{"compound": "HNMe2 adsorbed on bare Ta(110)", "system": "coverage 0.81 per nm², intact", "method": "r2SCAN+rVV10", "E_def(surface) [eV]": 0.29, "energy cost of distorting the adsorbate from its free geometry to its adsorbed geometry [eV]": 0.04, "adsorbate-slab interaction energy, excluding deformation energies [eV]": -1.77, "nonlocal correlation contribution to the adsorption energy (dispersion) [eV]": -0.31}
{"compound": "MeNH2 adsorbed on Ru(0001), with a full layer of H in fcc hollows", "system": "coverage 0.99 per nm², intact", "method": "r2SCAN+rVV10", "E_def(surface) [eV]": 0.24, "energy cost of distorting the adsorbate from its free geometry to its adsorbed geometry [eV]": 0.02, "adsorbate-slab interaction energy, excluding deformation energies [eV]": -0.87, "nonlocal correlation contribution to the adsorption energy (dispersion) [eV]": -0.28}
{"compound": "EtSH adsorbed on α-cristobalite SiO2(101) with 2.4 OSiMe3 and 2.4 OH per nm²", "system": "intact molecule, surface coverage 0.61 nm^-2", "method": "r2SCAN+rVV10", "remark": "one of several forms of this termination", "E_def(surface) [eV]": 0.13, "energy cost of distorting the adsorbate from its free geometry to its adsorbed geometry [eV]": 0.00, "adsorbate-slab interaction energy, excluding deformation energies [eV]": -0.66, "nonlocal correlation contribution to the adsorption energy (dispersion) [eV]": -0.31}
{"compound": "SiBr4 on the Si(100)-(2×1):H surface, one H on every dimer atom", "system": "intact molecule, surface coverage 0.85 nm^-2", "method": "r2SCAN+rVV10", "E_def(surface) [eV]": 0.01, "energy cost of distorting the adsorbate from its free geometry to its adsorbed geometry [eV]": 0.00, "adsorbate-slab interaction energy, excluding deformation energies [eV]": -0.37, "nonlocal correlation contribution to the adsorption energy (dispersion) [eV]": -0.30, "ΔE_ZPE on adsorption [eV]": 0.01, "highest adsorbate harmonic frequency [1/cm]": 487}
{"compound": "H2O on non-crystalline HfO2 with 6.7 F per nm²", "system": "intact molecule, surface coverage 0.84 nm^-2", "method": "r2SCAN+rVV10", "remark": "one small patch, and a learned potential made the glass; the surface is metastable, as it has a lower form; a bond of the surface opens", "E_def(surface) [eV]": 0.32, "energy cost of distorting the adsorbate from its free geometry to its adsorbed geometry [eV]": 0.03, "adsorbate-slab interaction energy, excluding deformation energies [eV]": -1.71, "nonlocal correlation contribution to the adsorption energy (dispersion) [eV]": -0.10, "ΔE_ZPE on adsorption [eV]": 0.12, "highest adsorbate harmonic frequency [1/cm]": 3797}
{"compound": "H2O on non-crystalline Al2O3 with 7.2 F per nm²", "system": "intact molecule, surface coverage 0.90 nm^-2", "method": "r2SCAN+rVV10", "remark": "one small patch, and a learned potential made the glass; the surface is metastable, as it has a lower form; a bond of the surface opens", "E_def(surface) [eV]": 0.65, "energy cost of distorting the adsorbate from its free geometry to its adsorbed geometry [eV]": 0.02, "adsorbate-slab interaction energy, excluding deformation energies [eV]": -2.06, "nonlocal correlation contribution to the adsorption energy (dispersion) [eV]": -0.09, "ΔE_ZPE on adsorption [eV]": 0.13, "highest adsorbate harmonic frequency [1/cm]": 3807}
{"compound": "COS adsorbed on the hydroxylated anatase TiO2 (001) surface (4.7 terminal OH nm⁻²)", "system": "intact molecule, surface coverage 0.78 nm^-2", "method": "r2SCAN+rVV10", "remark": "the real surface's reconstruction is left out", "E_def(surface) [eV]": 0.01, "energy cost of distorting the adsorbate from its free geometry to its adsorbed geometry [eV]": 0.00, "adsorbate-slab interaction energy, excluding deformation energies [eV]": -0.43, "nonlocal correlation contribution to the adsorption energy (dispersion) [eV]": -0.20, "ΔE_ZPE on adsorption [eV]": 0.02, "highest adsorbate harmonic frequency [1/cm]": 2093}
{"compound": "pyridine adsorbed on Si0.5Ge0.5(100), with OH on each dimer's Si and H on its Ge, on alternate sides of the row", "system": "intact molecule, surface coverage 0.82 nm^-2", "method": "r2SCAN+rVV10", "remark": "one random arrangement of the alloy", "E_def(surface) [eV]": 0.14, "energy cost of distorting the adsorbate from its free geometry to its adsorbed geometry [eV]": 0.01, "adsorbate-slab interaction energy, excluding deformation energies [eV]": -0.94, "nonlocal correlation contribution to the adsorption energy (dispersion) [eV]": -0.25}
{"compound": "SiMe3(NEt2) adsorbed on TiN(111), with a full layer of NH in the places of the next N", "system": "coverage 1.08 per nm², intact", "method": "r2SCAN+rVV10", "remark": "an idealized termination", "E_def(surface) [eV]": 0.01, "energy cost of distorting the adsorbate from its free geometry to its adsorbed geometry [eV]": 0.01, "adsorbate-slab interaction energy, excluding deformation energies [eV]": -0.70, "nonlocal correlation contribution to the adsorption energy (dispersion) [eV]": -0.55}
{"compound": "B2H6 on clean Ge(100)-p(2×2) with buckled dimers", "system": "intact molecule, surface coverage 0.78 nm^-2", "method": "r2SCAN+rVV10", "remark": "at best metastable, as a reacted form is lower in r2SCAN+rVV10", "E_def(surface) [eV]": 0.02, "energy cost of distorting the adsorbate from its free geometry to its adsorbed geometry [eV]": 0.03, "adsorbate-slab interaction energy, excluding deformation energies [eV]": -0.43, "nonlocal correlation contribution to the adsorption energy (dispersion) [eV]": -0.19}
{"compound": "octamethylcyclotetrasiloxane adsorbed on bare Cu(111)", "system": "intact molecule, surface coverage 0.67 nm^-2", "method": "r2SCAN+rVV10", "E_def(surface) [eV]": 0.00, "energy cost of distorting the adsorbate from its free geometry to its adsorbed geometry [eV]": 0.04, "adsorbate-slab interaction energy, excluding deformation energies [eV]": -0.98, "nonlocal correlation contribution to the adsorption energy (dispersion) [eV]": -0.74}
{"compound": "SiHMe3 adsorbed on W(110), with half a layer of O in threefold hollows (2×1)", "system": "intact molecule, surface coverage 0.88 nm^-2", "method": "r2SCAN+rVV10", "E_def(surface) [eV]": 0.11, "energy cost of distorting the adsorbate from its free geometry to its adsorbed geometry [eV]": 0.13, "adsorbate-slab interaction energy, excluding deformation energies [eV]": -1.15, "nonlocal correlation contribution to the adsorption energy (dispersion) [eV]": -0.46}
{"compound": "NH2 on freestanding 1L-MoS2", "system": "intact molecule, surface coverage 0.72 nm^-2", "method": "r2SCAN+rVV10", "E_def(surface) [eV]": 0.00, "energy cost of distorting the adsorbate from its free geometry to its adsorbed geometry [eV]": 0.00, "adsorbate-slab interaction energy, excluding deformation energies [eV]": -0.18, "nonlocal correlation contribution to the adsorption energy (dispersion) [eV]": -0.10, "ΔE_ZPE on adsorption [eV]": 0.06, "highest adsorbate harmonic frequency [1/cm]": 3448}
{"compound": "H2O/β-Si3N4(10-10) adsorption system, bare surface", "system": "intact molecule, surface coverage 0.76 nm^-2", "method": "r2SCAN+rVV10", "E_def(surface) [eV]": 0.30, "energy cost of distorting the adsorbate from its free geometry to its adsorbed geometry [eV]": 0.04, "adsorbate-slab interaction energy, excluding deformation energies [eV]": -1.84, "nonlocal correlation contribution to the adsorption energy (dispersion) [eV]": -0.10, "ΔE_ZPE on adsorption [eV]": 0.11, "highest adsorbate harmonic frequency [1/cm]": 3770}